| Compound | Case | Functional | Remark | Atom-projected weight of Sn at the conduction band edge E$_C$ [%] | CB edge exchange splitting (minority spin minus majority spin) [eV] |
|---|---|---|---|---|---|
| hexagonal GaN (P63mc) in which Sn substitutes for 1.39% of the N (dopant concentration 6.1×10²⁰ cm⁻³) | periodic array of neutral dopants, at the undoped r2SCAN lattice, no spin-orbit coupling | TASK on r2SCAN geometries | not checked against measurements | 0.5 | 0.008 |